Compound, System, Functional, "min. nonbonded d(N···F), N in adsorbate, F in surface [Å]"
"benzotriazole adsorbed on fluorinated α-Al2O3(0001), with 15.3 bridging F per nm²", "coverage 0.73 per nm², intact", r2SCAN+rVV10, 2.89